Computed values

Within GGA-PBEsol, orthorhombic CdHg4SeTe4 (No. 44) is found to have a lowest optical phonon at the zone centre (negative if imaginary) of 17.49 cm⁻¹.

ZnIn2Se3S (Cm) was studied in GGA-PBEsol (remark: doubtful), where its mean electronic relative permittivity equals 7.874 and its long-wavelength refractive index (mean over directions) equals 2.806.

A neutral At vacancy in AlSeAt (C2/m) (36-atom cell, from the pure elements) was studied in DFT-LDA (remark: doubtful: it includes the strain energy of another functional's geometry), where its formation energy equals 2.2 eV.

Within GGA-PBEsol, a C substitutional on S (C_S) (site 2 of 2) in triclinic Y6As2PS3 (No. 2) (1-in-9 replacement) is found to have a density of states within about 0.4 eV of the Fermi level of 0.263 states/eV per atom.

Within r²SCAN, the (010) surface of Y4N2S2Se (C2/m) (3.8 Å film) is found to have a surface energy of 0.9 J/m2.

Neutral Mn on the Cu site (Mn_Cu) in cubic CuMn2Se4 (No. 227) (28-atom host supercell) was studied in r²SCAN, where its mean outward shift of the defect site's first shell of neighbours equals 0.064 Å and its largest shift of a host atom equals 0.066 Å.

Within HSE, Ag2SO3 (P21/c) is found to have a shortest distance between two atoms of 1.499 Å.

CaYPS (R3m) was studied in GGA-PBEsol, where its hole mass (harmonic mean over directions) equals 0.407 m_e, its shear modulus (Hill average) equals 49.19 GPa, its Young's modulus (Hill average) equals 119.9 GPa, its elastic constant C11 equals 137.0 GPa, its elastic constant C12 equals 36.01 GPa and its elastic constant C13 equals 43.24 GPa.